1. Y2GeO5 (yttrium oxyorthogermanate) (space group C2/c, no. 15): DFT-HSE06 (remark: doubtful: it includes the strain energy of another functional's geometry) ΔHf -3.12 eV atom⁻¹